DFT results

Crystal & Space group & Case & Theory & Remark & Surface energy per unit area [J/m^2] \\
\hline
InSn$_2$Te$_4$ & I-42d & (110)-oriented surface, d$_{slab}$ = 11.1 Å & MS-PBEl & doubtful: it includes the strain energy of another functional's geometry & 0.11 \\
Pd$_2$Ag$_7$ & P-31m & (10-10)-oriented surface, d$_{slab}$ = 8.5 Å & PBEsol & - & 1.41 \\
CdZn$_2$S$_2$Te & P3m1 & (11-20)-oriented surface, d$_{slab}$ = 4.1 Å & SG4 & doubtful: it includes the strain energy of another functional's geometry & 0.24 \\
SrPdZnGa2 & I-4m2 & (100) surface, 4.4 Å film & PBEsol & - & 0.95 \\
Pd$_2$InAl & P4/mmm & (110)-oriented surface, d$_{slab}$ = 17.3 Å & r2SCAN+SOC & doubtful: it includes the strain energy of another functional's geometry & 1.09 \\
CaNi$_3$Sb$_2$ & C2/m & (100)-oriented surface, d$_{slab}$ = 14.2 Å & HSE06 & doubtful: it includes the strain energy of another functional's geometry & 0.99 \\
Ag$_3$Te$_2$ & P-42$_1$m & (101)-oriented surface, d$_{slab}$ = 8.3 Å & HSE03 & doubtful: it includes the strain energy of another functional's geometry & 0.18 \\
Mg3TiRh4 & R-3m & (11-20) surface, 10.9 Å film & r2SCAN+D3(BJ) & doubtful: it includes the strain energy of another functional's geometry & 2.24 \\